DD-PBE0 on HSE06 geometries gives the In(Hf)-Y(Hf) associate in monoclinic HfO2 (charge -1, spin 1/2, about C1 symmetry, nucleus: In with 7 O at 2.08 to 2.50 Å, part of the defect, 2.5 Å from the atom with the most spin) (remark: this charge is never the stable one; the isotropic part lacks core polarization) an isotropic part of the ¹¹⁵In hyperfine interaction of -115 MHz and an anisotropic ¹¹⁵In hyperfine interaction constant b (A∥ = a + 2b) of 2.01 MHz. DFT-HSE06 predicts that Au(In) in cubic In2O3 (charge +1, spin 1/2, on the In site with 6 O at a mean 2.18 Å, about Ci symmetry, nucleus: In with 6 O at 2.12 to 2.27 Å, 3.38 Å from the atom with the most spin, mean of 2 alike) (remark: this charge is never the stable one; the isotropic part lacks core polarization) has an isotropic part of the ¹¹⁵In hyperfine interaction of -48.2 MHz and an anisotropic ¹¹⁵In hyperfine interaction constant b (A∥ = a + 2b) of 1.12 MHz. r2SCAN on HSE06 geometries gives Mn(Ga) in InGaZnO4 (space group P2/m, #10) (Ga and Zn ordered in rows, charge -1, spin 5/2, about Cs symmetry, nucleus: In with 6 O at 2.15 to 2.22 Å, 3.63 Å from the atom with the most spin, mean of 2 alike) (remark: the isotropic part lacks core polarization) an isotropic part of the ¹¹⁵In hyperfine interaction of 15.1 MHz and an anisotropic ¹¹⁵In hyperfine interaction constant b (A∥ = a + 2b) of 0.47 MHz. PBEsol on HSE06 geometries gives Si(P) in InP (charge 0, spin 1/2, about Cs symmetry, nucleus: In with 1 Si at 2.55 Å and 3 P at 2.57 Å, 2.55 Å from the atom with the most spin) (remark: sensitive to the k-mesh; rough, as it's sensitive to the k-mesh; the isotropic part lacks core polarization) an isotropic part of the ¹¹⁵In hyperfine interaction of -43.5 MHz and an anisotropic ¹¹⁵In hyperfine interaction constant b (A∥ = a + 2b) of -1.00 MHz.